Q: What does DFT-LDA give for wurtzite AlN with La on 8.33% of the cation sites ((0001) film at -3% biaxial strain, one quasi-random Al44La4N48 cell) (remark: the same calculation in r2SCAN+rVV10 missed its lab check)?
A: The electromechanical coupling coefficient k_t² is 3.3 %.

Task: estimate the r²SCAN+rVV10 result for wurtzite-type BeO with zinc substituted on 8.33% of the cation sites (relaxed lattice parameters and positions (zero stress), one Be44Zn4O48 SQS, no configurational averaging) (remark: not checked against measurements).
Answer: electromechanical coupling coefficient k_t² 0.5 %

Task: estimate the r2SCAN meta-GGA result for magnesium- and tin-codoped wurtzite AlN, with 12.5% and 12.5% of cation sites occupied, respectively (relaxed lattice parameters and positions (zero stress), one Al36Mg6Sn6N48 SQS, no configurational averaging) (remark: the same calculation in r2SCAN+rVV10 missed its lab check).
Answer: electromechanical coupling coefficient k_t² 7.9 %

Task: estimate the DFT (PBEsol) result for wurtzite-type AlN with scandium substituted on 16.7% of the cation sites ((0001) thin film under -2% biaxial strain, one quasirandom Al40Sc8N48 supercell) (remark: the same calculation in r2SCAN+rVV10 missed its lab check).
Answer: electromechanical coupling coefficient k_t² 7.0 %